Calculated properties

Calculations on a CuInP2S6-type monolayer of CuGaP2S6 in its polar form (the polar form is taken with its dipole pointing up, in an applied vertical field D/ε0, positive upward, atoms held fixed, steps are vacuum above minus below, without the applied field's own drop) with GGA-PBEsol (remark: not checked against measurements) yield a dipole potential step at E_ext = -2 V/nm of -583.0 mV, a dipole potential step at E_ext = -1 V/nm of -71.8 mV, a dipole potential step at E_ext = -0.4 V/nm of 235.0 mV, a dipole potential step at E_ext = 0 V/nm of 439.4 mV, a dipole potential step at E_ext = 0.4 V/nm of 643.8 mV and a dipole potential step at E_ext = 1 V/nm of 950.5 mV.